Computed values

We ran DSH on triclinic Ag2CdBr2I2 (P1) and found that its theoretical band gap is 4.14 eV.
When hexagonal TaMo2 (P6_3/mmc) is calculated with LDA, the theoretical band gap is 0.00 eV.
We ran GGA-PBEsol on tetragonal Hf3Sn2 (P4/mbm) and found that its bulk modulus is 123 GPa.
We ran LDA on rhombohedral Bi3SbTe6 (R-3m) (external pressure of 2 GPa) and found that its theoretical smallest direct gap is 0.169 eV.
When Cu3ZnTe4 (P-43m) is calculated with SevenNet-l3i5 (machine-learned potential), the longitudinal speed of sound in a polycrystal is 2.639 km/s, the transverse speed of sound in a polycrystal is 0.861 km/s and the elastic Debye temperature is 100.7 K.
We ran B3LYP on monoclinic CdHgS2 (P2_1) (remark: doubtful: it includes the strain energy of another functional's geometry) and found that its energy relative to the Pna21 order is -0.257 meV/atom.
We ran GGA-PBEsol on HfZrIr2Co2Tl2 (P-4m2) and found that its lowest optical phonon at the zone centre (negative if imaginary) is 50.25 cm⁻¹.
We ran GGA-PBEsol on HfRhNiZn (I-4m2) and found that its formation energy is -0.60 eV per atom.